First-principles data

LaRhCd [P6̄2m, no. 189] was studied in r2SCAN, where its r.m.s. velocity on the Fermi surface equals 4.41 10⁵ m/s and its plasma frequency anisotropy ω_p,mid/ω_p,min equals 1.0.

Within r2SCAN, Nb₅Ge₃ [I4/mcm, no. 140] is found to have a r.m.s. velocity on the Fermi surface of 3.29 10⁵ m/s.

Within r2SCAN, Lu₃Ni₂Ge₃ [Cmcm, no. 63] is found to have a r.m.s. velocity on the Fermi surface of 4.19 10⁵ m/s.

Mn5Si3-type Zr₅Si₃ was studied in r2SCAN, where its r.m.s. velocity on the Fermi surface equals 3.98 10⁵ m/s.

ScMo₂B₄ [Immm, no. 71] was studied in r2SCAN, where its r.m.s. velocity on the Fermi surface equals 5.94 10⁵ m/s.

η-Mo₃Mn₃C was studied in r2SCAN, where its r.m.s. velocity on the Fermi surface equals 1.84 10⁵ m/s and its majority-spin plasma frequency squared minus minority-spin plasma frequency squared equals -0.5 eV².

ScCuSn [F-43m] was studied in r2SCAN, where its r.m.s. velocity on the Fermi surface equals 3.35 10⁵ m/s.

La₂Pd₆B [P4/mmm, no. 123] was studied in r2SCAN, where its r.m.s. velocity on the Fermi surface equals 4.11 10⁵ m/s and its plasma frequency anisotropy ω_p,mid/ω_p,min equals 2.0.

ThMn₃Al₂ [Cmmm, no. 65] was studied in r2SCAN, where its r.m.s. velocity on the Fermi surface equals 3.39 10⁵ m/s and its majority-spin plasma frequency squared minus minority-spin plasma frequency squared equals -1.4 eV².

Within r2SCAN, SrNiSn₄ [Cmcm, no. 63] is found to have a r.m.s. velocity on the Fermi surface of 6.45 10⁵ m/s and an ω_p,max/ω_p,min of 1.09.

MnCo₂B₄ [Immm, no. 71] was studied in r2SCAN, where its r.m.s. velocity on the Fermi surface equals 2.81 10⁵ m/s and its majority-spin plasma frequency squared minus minority-spin plasma frequency squared equals 0.0 eV².

Within r2SCAN, LiCaGe [Pnma, no. 62] is found to have a r.m.s. velocity on the Fermi surface of 3.45 10⁵ m/s and an ω_p,max/ω_p,min of 1.82.

Zr₁₁Ga₅ [Amm2, no. 38] was studied in r2SCAN, where its r.m.s. velocity on the Fermi surface equals 1.68 10⁵ m/s.

Within r2SCAN, YCo2Ge2 [I4/mmm] is found to have a r.m.s. velocity on the Fermi surface of 4.44 10⁵ m/s and an ω_p,max/ω_p,min of 1.59.

Within r2SCAN, Ba3Sr2Ge3 [I-42m] is found to have a r.m.s. velocity on the Fermi surface of 3.77 10⁵ m/s.

Within r2SCAN, Zr₃Te [I4̄, no. 82] is found to have a r.m.s. velocity on the Fermi surface of 1.59 10⁵ m/s.